[GGA-PBEsol] bare W(110), band of the W-O stretch of O bonded to C and W (mixed with the symmetric W-C stretch of C bonded to Mo, O and three W; 2 modes per cell) at the reacting site after the step Mo(CO)6 → Mo(CO)5* + CO*, 1.1 nm² cell (remark: the product may have lower forms): bond length averaged over the stretching bonds = 2.054 angstrom
[harmonic transition-state theory on RPBE//rev-vdW-DF2] reaction AlH3(N(CH3)3)* → AlH2(N(CH3)3)* + H* on Al-terminated Al3Ti(110) precovered with 17.9 Ti per nm², 1.4 nm² of surface per periodic cell (remark: the surface itself rearranges; the program warned about an electronic state; may be too fast, as any rise to the separated fragments isn't counted): log10 of the reactive sticking probability at 300 °C = 0.0
[r2SCAN+rVV10] magnesium- and zirconium-codoped wurtzite AlN, with 16.7% and 16.7% of cation sites occupied, respectively, (0001)-oriented film at +3% biaxial strain, single Al32Mg8Zr8N48 special quasirandom structure, lowest unconstrained polarization-switching path found for 48 formula units (remark: not checked against measurements): polarisation switching barrier = 44.4 meV per formula unit
[optB88-vdW//rev-vdW-DF2] cyclo[CH(SiI)CHCHCHCH]* → cyclo[CH(Si)CHCHCHCH]* + I* on Co/Si-terminated CoSi2(110) (remark: the same calculation in rev-vdW-DF2 missed its lab check): transition-state energy relative to the adsorbed reactant = 0.16 eV
[HSE] monoclinic HfO2 [P21/c], Ti on Hf's site next to Zr on Hf's site, charge +1, spin 1/2, about C1 symmetry, nucleus: Hf with 7 O at 2.03 to 2.27 Å, 2.27 Å from the atom with the most spin (remark: hardly checked against measurements for such a metal; the isotropic part lacks core polarization): principal component of A(¹⁷⁷Hf) with the smallest absolute value = -11.7 MHz, intermediate-magnitude principal value of the ¹⁷⁷Hf hyperfine tensor = -12.3 MHz, largest-magnitude principal value of the ¹⁷⁷Hf hyperfine tensor = -13.8 MHz
[r2SCAN ΔSCF] monoclinic gallium(III) oxide, complex of Zn replacing Ga and Hf replacing Ga (ZnGa–HfGa), charge 0, on the Ga site with 6 O at 1.94 to 2.07 Å, atom: Zn with 6 O at 1.99 to 2.29 Å, part of the defect (remark: such values missed their lab check, which had only other elements): Zn 2p XPS chemical shift vs. Zn on the Ga site (q = -1) = 0.58 eV, initial-state component of the Zn 2p XPS chemical shift, referenced to zinc substituting for gallium in the -1 charge state = 0.61 eV, final-state component of the Zn 2p CLS (vs. Zn_Ga with q = -1) = -0.03 eV
[PBEsol on HSE06 geometries] monoclinic zirconium dioxide [P2_1/c], complex of F in an interstitial position and N replacing O (F_i–N_O), charge -1, spin 1/2, on the O site with 3 Zr at a mean 2.09 Å, about C1 symmetry, nucleus: Zr with 6 O at 2.05 to 2.32 Å and 1 N at 2.18 Å, 2.18 Å from the atom with the most spin (remark: this charge is never the stable one; the isotropic part lacks core polarization): ⁹¹Zr dipolar hyperfine term T (A∥ = a_iso + 2T) = 0.32 MHz
[r²SCAN] nickel disilicide (NiSi2) [Fm-3m], diffusion of interstitial Sb: Bader charge of Sb in the lowest-energy configuration = 0.31 e, Sb magnetic moment in the lowest-energy configuration = 0 μ_B, defect relaxation volume in the ground state = 32.6 Å³, shortest Sb-Ni distance in the lowest-energy state = 2.49 angstrom, shortest Sb-Si distance in the lowest-energy state = 2.80 angstrom
[r²SCAN] titanium diboride (TiB2) [P6/mmm], V_B–N complex, nearest neighbors of N: 3 B: Bader charge on N = -1.98 e, Bader atomic volume of nitrogen = 10.7 Å³
[GGA-PBEsol] bare Ir(111) surface, band of the antisymmetric C-H stretch of CH3 bonded to C (4 modes per cell) at the reacting site after the step ZnEt* → Zn* + Et* (earlier: ZnEt2 dissociates at its bond to Et), cell covering 1.0 square nanometres (remark: not checked against measurements; the product may have lower forms): integrated IR absorption intensity per cell, polarised along the surface normal = 30 km/mol
[RPBE//r2SCAN+rVV10] anatase TiO2(101) after fluorination to 10.3 F nm⁻², reaction Ti(Me2amd)* + F* + H(Me2amd)(g) → Ti(Me2amd)2* + HF(g) (Me2amd = N,N'-dimethylacetamidinate) at a top Ti atom (originally bonded to 4 O and 2 F), simulation cell with a 1.16 nm² cross-section parallel to the surface (remark: not checked against measurements; a state may be metastable): reaction energy for uptake of the ligand = 1.82 eV
[r²SCAN] 4H-silicon carbide, complex of Mg replacing Si and antisite C on the Si sublattice (MgSi–CSi), hk configuration on the Si sublattice, M = 2 μB (q = 0) and 1 μB (q = -1), metastable geometry in the -1 charge state (remark: the spin is unsure): generalized coordinate change ΔQ, charge states 0/-1 = 0.58 amu^½ Å, ΔR_max between charge states 0 and -1 = 0.05 angstrom
[PW6B95-D3(BJ)//ωB97X-D3(BJ)] gas-phase oxygen transfer Ir(EtCp)(CO) + N2O → IrO(EtCp)(CO) + N2 (remark: the same calculation in ωB97M-V missed its lab check on activation energies; strong spin-orbit coupling is left out; a far lower saddle may exist): enthalpy of the singlet transition state for step 1 of 2 relative to the separated reactants at 298 K = -34.8 kJ/mol
[DD-r2SCAN] gallium arsenide (GaAs), C in an interstitial position (C_i), net magnetization 1 μB (q = +1), 2 μB (q = 0), metastable geometry for q = +1 (remark: the spin is unsure; such values missed their lab check): vertical photoluminescence energy for electron capture at charge +1 = 1.02 eV, E_opt (vertical), electron photoionization to the conduction band from charge 0 = 1.29 eV, vertical optical emission energy, defect to valence band, charge 0 before capture = 0.06 eV, vertical optical transition energy for hole ionization at q = +1 = 0.33 eV
[r²SCAN] amorphous oxide with a metal composition of In:Ga:Zn = 10:1:1, O atom (bonded to 3 In and 1 Zn; to 4 In without the defect; 3.05 Å from the defect) at an O vacancy holding one H (charge -1; as H on metal; the missing O was bonded to 4 In; nearest metals In at 2.0 Å, In at 2.4 Å, Zn at 2.6 Å, In at 2.8 Å and In at 2.8 Å) (remark: such values missed their lab check; a learned potential made the glass; it may ionize in a larger cell; metals trap two of the electrons, and in HSE06 such forms are almost never as stable as charge +1; includes a lasting rearrangement of the glass): ¹⁷O quadrupolar coupling constant C_Q = 3.75 MHz, EFG asymmetry parameter η = 0.52
[r2SCAN+rVV10] AlN(10-10) with each topmost Al capped by one NH2 and each topmost N by one H, etch step *Al + *NH2 + HI(g) → *Al-I + NH3(g) (HI turning NH2 into NH3), computational cell spanning 0.93 nm² in the surface plane: change in supercell dipole along the outward surface normal, from the pre-reaction surface to the post-reaction surface free of gaseous products = -0.31 e Å